DFT results

formula	space group	functional	shear modulus [GPa]	Young's modulus [GPa]	Poisson ratio	density [g/cm³]	hydrostatic bulk modulus [GPa]	universal anisotropy index
NiP2O6	C2/c	r²SCAN+U	47.4	118	0.24	3.46	74.8	0.54
BaLaNiO4	I4mm	r²SCAN+U	65.4	169	0.29	6.81	133	0.09
FeIr2	Cmcm	r²SCAN	143	366	0.28	17.9	282	0.55
AgAsOS	P2_1	r²SCAN	7.6	20.4	0.34	4.63	15.5	8.9
Zr3Se4	P6_3/m	r²SCAN+rVV10	37.7	94.5	0.25	5.57	63.8	0.31
Y3Mn2Co7	R-3m	r²SCAN	36.3	98.9	0.36	7.20	118	1.5
Mg3CdSe4	P-43m	r²SCAN+rVV10	16.4	44.4	0.36	3.91	51.4	1.3
ZrTiNi2Sn2	Pm	r²SCAN	77.6	195	0.26	7.54	134	0.04